First-principles data

formula	symmetry	case	theory	remark	result	observed
Ga4P3N	Cm	-	PBEsol	doubtful: it relaxed to a cell whose proportions differ from the given one's by over 8%	density of states within about 0.4 eV of the Fermi energy 0.068 states/eV per atom; mixing energy relative to GaP and GaN in the R-3m structure 38.81 meV per atom	-
(001)-oriented monoclinic TiSiO<sub>4</sub> surface	P2<sub>1</sub>, #4	4.8 Å thick film	HSE06	-	calculated minimum direct energy gap 2.239 eV	-
monoclinic ordered BiSbSe<sub>1.5</sub>Te<sub>1.5</sub>	Pm, #6	-	PBE+D3(BJ)	-	Te–neighbour distance averaged over the 3 closest atoms 3.047 Å	-
(110)-oriented InSb-I surface	-	9.1 Å thick film	LDA	-	ionisation energy 4.73 eV	ionisation energy = 4.77 eV (single crystal, (110) face, photoelectric threshold)
(11-20)-oriented trigonal ordered In<sub>0.5</sub>Ga<sub>0.5</sub>As surface	P3m1, #156	10.4 Å thick film	r2SCAN0	-	ionisation energy 5.90 eV	-
tetragonal SnGe<sub>2</sub>N<sub>4</sub>	I-42d, #122	-	r2SCAN	-	average electron effective mass 0.17 mₑ	-
tetragonal ordered Hf<sub>0.25</sub>Zr<sub>0.75</sub>O<sub>2</sub>	P-42m, #111	neutral Cu interstitial defect (Cu<sub>i</sub>), 24-atom supercell, referenced to the pure elements	r2SCAN	doubtful: it includes the strain energy of another functional's geometry	formation energy E<sub>f</sub> 6.10 eV	-
tetragonal TiNiSi<sub>2</sub>	P4/mmm, #123	neutral Si-site vacancy (V<sub>Si</sub>) (site 2 of 2), 32-atom supercell, referenced to the pure elements	PBEsol	-	formation energy E<sub>f</sub> -0.34 eV	-
monoclinic ordered Sn<sub>0.2</sub>Ge<sub>0.8</sub>Se<sub>0.2</sub>Te<sub>0.8</sub>	Cm, #8	neutral native Sn interstitial (Sn<sub>i</sub>), 30-atom supercell, referenced to the pure elements	rVV10	-	formation energy E<sub>f</sub> 1.99 eV	-
hexagonal ordered In<sub>0.5</sub>Ga<sub>0.5</sub>S	P-6m2, #187	S-site Br (Br<sub>S</sub>) (next to 3 In), x_Br = 6.25%	PBEsol+D3(BJ)	doubtful: the moment doesn't fit the electron count, so bands are partly filled on this k-mesh	total magnetization of the cell 0.556 Bohr magnetons; largest single-site spin moment (m<sub>max</sub>) 0.091 Bohr magnetons	-
K2PO3F	Pnma	neutral K vacancy (7-fold site), 28-atom cell, from the pure elements	r2SCAN	-	formation energy E<sub>f</sub> 5.55 eV	-
(11-20)-oriented rhombohedral FePd surface	R-3m, #166	9.5 Å thick film	PBE	-	work function φ 4.34 eV	-